First-principles data

According to TM, the NbPd8(100) surface [I4/mmm, #139] (16.5 Å slab) has a work function of 4.75 eV.

At the LDA level, the Ni2ZnAl2(0001) surface [P-3m1, #164] (4.9 Å slab) shows a work function of 4.44 eV.

According to r2SCAN+SOC, the WSb2S(010) surface [C2/m, #12] (7.9 Å slab) has a work function of 4.38 eV.

At the PBEsol level, the (10-10) surface of Y3PtPd2Sn3 [P-62m] (12.9 Å film) shows a work function of 3.31 eV.

According to HSE06, a (0001) film of Sc6Sn2O (about 10 Å thick (on the ordered crystal's own axes), with Al for the outermost Sc) has a work function of 3.97 eV.

According to vdW-DF3-opt1, the BaZrIr(100) surface [P4/nmm, #129] (11.7 Å slab) has a work function of 2.97 eV.

At the vdW-DF-cx level, Cu incorporated on the Pt sublattice (Cu(Pt)) in a sheet of PtPdTe3S (1/4 substitution) (remark: doubtful) shows a work function of 4.67 eV.

According to HSE03, the Sc4Pd2NiZn(11-20) surface [R-3m, #166] (4.6 Å slab) has a work function of 3.36 eV.